Simulation summary

We ran MACE-MPA-0+D3(BJ) (machine-learned potential) on Zn2MgO3 (P63mc) and found that its energy relative to the P3m1 order with 33% unlike pairs is 1.229 meV/atom.
We ran vdW-DF-C09 on AgWK2Br6 (Fm-3m) and found that its volume is 29 Å³ per atom.
When alpha-quartz SiO2 (P3221) (+3% biaxial strain in the (0001) plane, other dimensions held) is calculated with Tersoff (force field), the energy relative to the unstrained cell is 12.54 meV/atom and the mean in-plane stress, positive in tension is 4.766 GPa.
We ran HSE06@PBE on WSeTe (P-6m2) and found that its calculated band gap is 1.1 eV.
We ran DFT (PBEsol) on SbAlAs2 (P3m1) and found that its lowest optical phonon at the zone centre (negative if imaginary) is 81.96 cm⁻¹.
When AlCoAg (I4mm) is calculated with r2SCAN meta-GGA (remark: without LO-TO splitting), the highest zone-center phonon frequency is 317 cm⁻¹.
When ScAl3C3 (P63/mmc) (+1.5% biaxial strain in the (0001) plane) is calculated with DFT (PBEsol), the lowest optical phonon at the zone centre (negative if imaginary) is 32.28 cm⁻¹.
When BiGaMo6 (Pm-3) is calculated with vdW-DF2 (remark: doubtful: it includes the strain energy of another functional's geometry), the formation energy is 0.4 eV per atom.
When SnSiO4 (F222) (-1% biaxial strain in the (001) plane) is calculated with DFT (PBE), the energy relative to the unstrained cell is 0.835 meV/atom and the mean in-plane stress, positive in tension is -0.646 GPa.
We ran PET-MAD-S 1.6 (machine-learned potential) on Sn3As4 (Fd-3m) and found that its volume is 27 Å³ per atom.
When tetralithium silicate (Li4SiO4) (Cmcm) (lattice fixed to that of Li4GeO4) is calculated with PBE0@PBE, the calculated smallest direct gap is 7.591 eV.
We ran DFT (PBEsol) on L12 Zn3Nb and found that its density of states within about 0.2 eV of the Fermi level is 0.340 states/eV per atom, its mean Fermi velocity is 5.559 10⁵ m/s, its shear modulus (Hill average) is 82.14 GPa, its Young's modulus (Hill average) is 206.3 GPa, its elastic constant C11 is 220.2 GPa and its elastic constant C12 is 101.0 GPa.
When Ti5HfN6 (C2/m) is calculated with DFT (PBEsol), the density of states within about 0.4 eV of the Fermi level is 0.397 states/eV per atom.
When Ge2ZrHfO6 (P4/mmm) is calculated with DFT (PBE) (remark: without LO-TO splitting), the highest zone-center phonon frequency is 780 cm⁻¹.
When V2Cr2Cs2O9 (P1) is calculated with PBE+U, the lattice constant a is 5.454 Å, the lattice constant b is 7.842 Å and the lattice constant c is 8.263 Å.
We ran DFT-LDA on Mg2GeHfO6 (Cc) and found that its mean electron effective mass is 0.41 electron masses.
When SMoO6 (P4212) is calculated with r2SCAN meta-GGA, the mean electron effective mass is 0.86 electron masses.
We ran r2SCAN meta-GGA on InScO3 (R3c) ((10-10) biaxial strain, ε∥ = +1%, ε⊥ = 0) and found that its energy relative to the unstrained cell is 2.977 meV/atom and its mean in-plane stress, positive in tension is 3.820 GPa.
When AlGaN2 (P3m1) ((0001) biaxial strain, ε = +2%) is calculated with DFT (PBEsol), the volume is 11 Å³ per atom.
We ran DFT (PBEsol) on Ag3Ni2In (P-6m2) (+1% biaxial strain in the (0001) plane) and found that its volume is 16 Å³ per atom.
We ran r2SCAN meta-GGA on MoZr3N4 (P-6m2) and found that its volume is 12 Å³ per atom.
We ran DFT (PBEsol) on NiFe3B2 (Fmm2) (-3% uniaxial strain parallel to [001]) and found that its calculated band gap is 0.0 eV.
When Mo3Nb (P2/m) is calculated with MACE-MPA-0 (machine-learned potential), the lowest optical phonon at the zone centre (negative if imaginary) is 175.1 cm⁻¹.
When magnesium ferrite (MgFe2O4) (I41/amd) ((100) biaxial strain, ε = +2.4%) is calculated with DFT (PBEsol), the lattice constant c is 8.814 Å, the density is 4.377 g/cm³, the mean distance to the nearest neighbour is 1.991 Å, the shortest distance from Fe to its first shell of neighbours is 1.989 Å, the longest distance from Fe to its first shell of neighbours is 2.094 Å and the strain normal to the (100) plane is -2.134 %. Measurements on unstrained MgFe2O4 (Fd-3m) find a density of 4.506 g/cm³.